An arsenic–vacancy defect pair (As_Si–Va_Si) in low quartz (SiO2) (q = -3) was studied in DFT-r2SCAN (remark: such values missed their lab check; an unsure alignment), where its initial-state O 1s binding-energy shift from the perfect crystal (one atom 1.1 Å from the defect's centre) equals -2.49 eV, its initial-state O 1s binding-energy shift from the perfect crystal (one atom 1.9 Å from the defect's centre) equals -2.41 eV, its initial-state O 1s binding-energy shift from the perfect crystal (one atom 2.4 Å from the defect's centre) equals -3.77 eV, its initial-state O 1s binding-energy shift from the perfect crystal (one atom 2.8 Å from the defect's centre) equals -2.68 eV, its initial-state O 1s binding-energy shift from the perfect crystal (one atom 2.9 Å from the defect's centre) equals -2.12 eV and its initial-state O 1s binding-energy shift from the perfect crystal (one atom 3.0 Å from the defect's centre) equals -5.55 eV.